Within r2SCAN-D4//ωB97X-D3(BJ), gaseous ZnCl(OH) (name: chloro(hydroxo)zinc) (remark: not checked against measurements; this method's vertical and adiabatic electronic energies are in an impossible order, so at least one is poor) is found to have an ionization energy without geometry relaxation of 10.66 eV and a first adiabatic ionization energy of 10.78 eV.
Within HSE06, Li on Ga's site next to interstitial Li in wurtzite GaN (P63mc) (charge 0, spin 1/2, about Cs symmetry, nucleus: Ga with 4 N at 1.94 to 1.95 Å, 4.37 Å from the atom with the most spin, mean of 2 alike) (remark: the isotropic part lacks core polarization) is found to have a gallium-69 contact hyperfine constant of -8.65 MHz and a ⁶⁹Ga anisotropic hyperfine parameter b (A∥ = a + 2b) of 0.95 MHz.
Within HSE06, a Pd atom occupying a Zr lattice site (PdZr) in m-zirconium dioxide (net magnetization 1 μB (q = -1), 0 μB (q = -2), metastable geometry for q = -2) (remark: a lower electronic state was found; such energies were too low in their lab check) is found to have a vertical emission energy for radiative electron capture at charge state -1 of 1.08 eV and an E_opt (vertical), electron photoionization to the conduction band from charge -2 of 3.17 eV.
Within transition-state theory on HSE06-D3(BJ)//r2SCAN+rVV10 with a ωB97M-V cluster correction, the etch step (*O)2(*S)SiF + H(g) → (*O)2SiHF + *S• (H• breaking the Si-S back bond, from the Si side; S in place of one of the site's O neighbours) on α-cristobalite SiO2(101) surface with 4.9 single silanols/nm² (cell area 1.63 nm²) (remark: r2SCAN+rVV10 missed its lab check on barriers; a lower path may exist; semilocal DFT tends to lower or remove radicals' barriers) is found to have a log₁₀[r(1 Torr, 25 °C)/s⁻¹] for reaction from the gas phase (r per free site) of -6.0, a log₁₀[r(1 Torr, 250 °C)/s⁻¹] for reaction from the gas phase (r per free site) of -1.4 and a log₁₀[r(1 Torr, 600 °C)/s⁻¹] for reaction from the gas phase (r per free site) of 1.0.
CCHCHCHC on N/Ir(111) at an N precoverage of 3.9 atoms/nm² (supercell area of 1.03 nm²) was studied in r2SCAN+rVV10//rev-vdW-DF2 (remark: the same calculation in rev-vdW-DF2 missed its lab check on clean surfaces), where its formation energy (reference species: CH4(g), H2(g)) equals 5.73 eV and its weakening of adsorption relative to the clean surface (positive if weaker) equals 0.96 eV.
Within r²SCAN, an In atom (bonded to 4 O at 2.02 to 2.12 Å) in amorphous In-Ga-Zn-O (In:Ga:Zn = 3:1:1) (undefected host, quenched structure no. 7) (remark: such values missed their lab check, which had only other elements; a learned potential made the glass) is found to have an indium-115 quadrupolar coupling C_Q of -254 MHz and an EFG tensor asymmetry of 0.57.
P at a vacancy trap on the O sublattice of tetragonal iridium dioxide (IrO2) (P4_2/mnm) was studied in r²SCAN (remark: not checked against measurements), where its base-10 logarithm of the number of vacancies per host atom needed to bind half of the phosphorus atoms at 100 °C equals -35.1, its base-10 logarithm of the number of vacancies per host atom needed to bind half of the phosphorus atoms at 400 °C equals -19.6 and its base-10 logarithm of the number of vacancies per host atom needed to bind half of the phosphorus atoms at 800 °C equals -12.4.
A Cl atom (in BCl2; bonded to B, and to 2 W of the surface) of the adsorbed product of the step BCl3 → BCl2* + Cl* on uncovered (110) face of tungsten (adsorbate coverage of 0.88 per nm²) was studied in r2SCAN on r2SCAN+rVV10 geometries (remark: the product may have lower forms), where its Bader effective charge of chlorine in the ground state equals -0.68 e, its net Bader charge of the core-ionized chlorine atom, core-hole charge included equals -0.14 e and its screening electrons gained by the adsorbate with the core hole (Bader count, which overstates charge transfer) equals 0.67.
The Si-Cl pair (Si on Mo's site and Cl on Mo's site) in Mo (Im-3m) (108-site supercell, 3.25 Å apart, on lattice sites 3.15 Å apart, sharing 2 host neighbours) was studied in r²SCAN (remark: this method missed its lab check on indium's pairs in Cu and Ag; may not be converged with the k-mesh), where its pair binding energy (positive when binding is favorable) equals 0.049 eV.
Within ωB97M-V/SMD//B3LYP-D4, INT2 for Si–N bond cleavage in SiF3-NHSi(CH3)3 (SiCN cluster model) by aqueous OH⁻ (3 further explicit waters, etchant at 1 mol/L, associative path; at this point: adduct) is found to have a Wiberg index of the scissile Si–N bond to the leaving group of 0.46, an IAO partial charge of the central Si of 1.98 e, a partial charge on the leaving nitrogen from intrinsic atomic orbital analysis of -0.94 e and a Wiberg bond order of the new Si–O bond of 0.81.
nitrogen-doped Si3Ge (P-4m2) containing 1.9×10²⁰ cm⁻³ of substitutional N_Ge (1.56% of that sublattice) (chemically ordered alloy, neutral supercell dopants, host r2SCAN lattice constants, m site symmetry, SOC neglected) was studied in LAK on r2SCAN geometries (remark: not checked against measurements; another form is close in energy, and other methods may prefer it), where its ΔE_VBM (doped − undoped, lowest sublevel, maj. spin) equals -0.023 eV, its spectral weight (SW) of the lowest-energy majority-spin level arising from VBM splitting equals 61 %, its doping-induced shift of the second-lowest level of the split valence band edge (majority spin) equals 0.048 eV and its host VBM character of the second-lowest VBM-derived majority-spin level equals 31 %.
Within optB88-vdW//rev-vdW-DF2, the reaction Ru(C6H6)(chd)* → Ru(cyclo[CCHCHCHCHCH])(chd)* + H* on Al-terminated RuAl(100) precovered with 14.9 Al per nm² (1.61 nm² cell, chd: 1,3-cyclohexadiene) (remark: the same calculation in rev-vdW-DF2 missed its lab check on clean surfaces' barriers; the layer is metastable; it binds differently on the clean surface) is found to have a TS energy shift, covered minus clean surface, gas-referenced of 0.16 eV.